DFT results

amorphous phase of Ru<sub>50</sub>W<sub>50</sub>, melt-quenched by GGA-PBEsol (remark: a learned potential made the glass) => Ru-to-closest-Ru separation (typ.) 2.57 Å, representative nearest-W distance for Ru atoms 2.54 Å, W-to-closest-W separation (typ.) 2.65 Å